clean TiN(100), ordered monolayer of the alkyne C8H6 (R-C≡CH → RCC* + ½ H2, R = phenyl); r2SCAN+rVV10 on rev-vdW-DF2 geometries (remark: not checked against measurements; a small difference, which magnifies errors); incremental reaction energy per added molecule (3.20 → 3.74 nm⁻², negative if exothermic): -0.7 eV; incremental reaction energy per added molecule (3.74 → 4.48 nm⁻², negative if exothermic): -0.9 eV
clean RuAl(110), ordered monolayer of the thiol C7H8S (R-SH → RS* + ½ H2, R = benzyl); optB88-vdW on rev-vdW-DF2 geometries (remark: not checked against measurements; r2SCAN+rVV10's magnetism here may be an artefact; a small difference, which magnifies errors; at one density or more, a ring has leant over, and binds through its carbons); incremental reaction energy per added molecule (3.19 → 3.99 nm⁻², negative if exothermic): -2.2 eV
clean Al(111) single-crystal surface, ordered monolayer of the amine C8H19N (R-NH2 → RNH2*, R = octyl); BEEF-vdW on rev-vdW-DF2 geometries (remark: not checked against measurements; a thicker slab binds a little more weakly; a small difference, which magnifies errors); incremental reaction energy per added molecule (3.63 → 4.15 nm⁻², negative if exothermic): -0.5 eV; incremental reaction energy per added molecule (4.15 → 4.84 nm⁻², negative if exothermic): -0.3 eV
clean NiAl(110), ordered monolayer of the thiol C8H18S (R-SH → RS* + ½ H2, R = octyl); rev-vdW-DF2 (remark: not checked against measurements; a small difference, which magnifies errors); incremental reaction energy per added molecule (3.46 → 4.33 nm⁻², negative if exothermic): -1.6 eV
clean Ir(111) single-crystal surface, ordered monolayer of the carboxylic acid C13H26O2 (R-COOH → RCOO* + ½ H2, R = dodecyl); optB88-vdW on rev-vdW-DF2 geometries (remark: not checked against measurements; a thicker slab probably binds a little more strongly; a small difference, which magnifies errors); incremental reaction energy per added molecule (3.93 → 4.49 nm⁻², negative if exothermic): -2.6 eV; incremental reaction energy per added molecule (4.49 → 5.24 nm⁻², negative if exothermic): -1.3 eV
hydroxylated wurtzite ZnO(0001), with 5.6 bridging OH per nm², ordered monolayer of the silanetriol C10H7F17O3Si (O-H* + R-Si(OH)3 → O-Si(OH)2R* + H2O, R = 1H,1H,2H,2H-perfluorodecyl); r2SCAN+rVV10 on rev-vdW-DF2 geometries (remark: not checked against measurements; the polar slab has an unscreened field; the silanes aren't cross-linked; a small difference, which magnifies errors; at one density or more, protons moved, so the layer isn't quite the equation's product; at one density or more, includes a rearrangement of the surface); incremental reaction energy per added molecule (2.22 → 2.77 nm⁻², negative if exothermic): -4.6 eV; incremental reaction energy per added molecule (2.77 → 3.70 nm⁻², negative if exothermic): -0.8 eV
clean Au(111) single-crystal surface, ordered monolayer of the phosphonic acid C4H11O3P (R-PO(OH)2 → RPO3* + H2, R = butyl); optB88-vdW on rev-vdW-DF2 geometries (remark: not checked against measurements; without the herringbone reconstruction; a small difference, which magnifies errors); incremental reaction energy per added molecule (3.43 → 3.92 nm⁻², negative if exothermic): 1.4 eV; incremental reaction energy per added molecule (3.92 → 4.58 nm⁻², negative if exothermic): 0.9 eV
clean Ag(111) single-crystal surface, ordered monolayer of the carboxylic acid C3H6O2 (R-COOH → RCOO* + ½ H2, R = ethyl); r2SCAN+rVV10 on rev-vdW-DF2 geometries (remark: not checked against measurements; a small difference, which magnifies errors); incremental reaction energy per added molecule (3.97 → 4.63 nm⁻², negative if exothermic): -0.3 eV; incremental reaction energy per added molecule (4.63 → 5.56 nm⁻², negative if exothermic): -0.9 eV